Formula & Space group & Theory & Result \\
\hline
YMg2Au3 & P-3m1 & DFT (r2SCAN) & Y 4d partial density of states at the Fermi level per eV per Y atom 1.03; Au 5d partial density of states at the Fermi level per eV per Au atom 0.054 \\
Au4InSi & P-1 & DFT (r2SCAN) & Au 5d partial density of states at the Fermi level per eV per Au atom 0.078; In 5s partial density of states at the Fermi level per eV per In atom 0.13; In 5p partial density of states at the Fermi level per eV per In atom 0.36; Si 3p partial density of states at the Fermi level per eV per Si atom 0.33 \\
Lu2Mn12P7 & P-6 & DFT (r2SCAN) & Lu 5d partial density of states at the Fermi level per eV per Lu atom 0.46; Lu 4f partial density of states at the Fermi level per eV per Lu atom 0.004; Mn 3d partial density of states at the Fermi level per eV per Mn atom 0.73; P 3p partial density of states at the Fermi level per eV per P atom 0.11 \\
Pa3Cu2Si4 & C2/m & DFT (r2SCAN) & Pa 6d partial density of states at the Fermi level per eV per Pa atom 0.42; Pa 5f partial density of states at the Fermi level per eV per Pa atom 1.74; Cu 3d partial density of states at the Fermi level per eV per Cu atom 0.092; Si 3p partial density of states at the Fermi level per eV per Si atom 0.10 \\